According to rev-vdW-DF2, C$_{2}$H$_{5}$ adsorbed on the Mo(110) surface precovered with 2.9 × 10^14 (CH$_{3}$)$_{3}$CN/cm² (slab area 1.75 × 10⁻¹⁴ cm² per cell) has a smallest bond length between C of the adsorbate and Mo of the surface of 2.26 Å, a smallest bond length between H of the adsorbate and Mo of the surface of 2.10 Å, a maximum C–H bond distance in the adsorbate of 1.15 Å and a carbon–carbon bond length in the adsorbate of 1.52 Å. At the HSE06 on r2SCAN geometries level, the recoil ejection of HfF from the surface of monoclinic HfO$_{2}$($\bar{1}$11), OH-terminated with 2.3 terminal and 2.3 bridging groups per nm², where F substitutes for OH at 3.1 per nm² (Hf at z$_{top}$ − 1.85 Å (z$_{top}$ = highest atom), HfF kicked as one unit along the outward normal, bonded to the surface via 5 Hf-O and 1 Hf-F, A = 1.31 nm², T = 0 K) (remark: not checked against measurements) shows a neutral HfF removal energy at frozen geometry of 20.63 eV. According to optB88-vdW//rev-vdW-DF2, ScI3 adsorbed on Al/Sc-terminated Al3Sc(111) precovered with 8.6 CH3 per nm² (1.16 nm² cell) (remark: the same calculation in rev-vdW-DF2 missed its lab check on clean surfaces; it binds differently on the clean surface) has an E$_{ads}$ − E$_{ads}$(clean surface), positive if weaker of 1.94 eV. At the r2SCAN+rVV10//rev-vdW-DF2 level, the reaction Ni(EtCp)2(g) + 5 H2(g) → Ni(s) + 7 C2H4(g) (remark: this method missed its lab check, putting depositions too far uphill) shows a ΔE$_{rxn}$ (electronic) of 1.69 eV, a reaction free energy at 200 °C with each gas at 1 bar of 0.62 eV, a reaction free energy at 300 °C with each gas at 1 bar of 0.29 eV and a reaction free energy at 400 °C with each gas at 1 bar of -0.01 eV.